magnesium-doped wurtzite ZnO, 50% of cation sites, column-ordered along the c direction, stress-free, Zn24Mg24O48 cell, lowest unconstrained path found for polarization reversal in 48 formula units; DFT-LDA (remark: not checked against measurements; its saddle is one of uniform reversal); ferroelectric switching barrier 38.5 meV per formula unit
neutral Ca atom interacting with a neutral Ta atom in vacuum, lowest electronic state found, spin-unrestricted; scalar-relativistic ωB97M-V (remark: unlike r2SCAN's); 2M_S at R = 1.8 Å 1
polar orthorhombic (Pca21) HfO2 with Te on 12.5% of the cation sites, stress-free, one quasi-random Hf28Te4O64 cell, single domain, axis 1 the long one and 3 along the polarization as counted from fluorite; r2SCAN meta-GGA (remark: not checked against measurements); piezoelectric coefficient e31 -1.74 C/m²; piezoelectric coefficient e32 -1.04 C/m²; piezoelectric coefficient e15 -0.50 C/m²; piezoelectric coefficient e24 0.63 C/m²
beta-Si3N4 [P63/m], interstitial Rh, net spin 1 μB at charge -2 and 0 μB at charge -3; r2SCAN meta-GGA (remark: one charge is never the lowest (negative U); the same atoms are lower as another defect; such values missed their lab check); E_rel (q = -2, from the q = -3 geometry) 0.87 eV; SHR in charge state -2, from the geometry of charge state -3 19; effective vibrational energy ħΩ of the charge -2 state along the -2/-3 configuration coordinate 38 meV; E_rel (q = -3, from the q = -2 geometry) 1.25 eV; SHR in charge state -3, from the geometry of charge state -2 18; effective vibrational energy ħΩ of the charge -3 state along the -2/-3 configuration coordinate 62 meV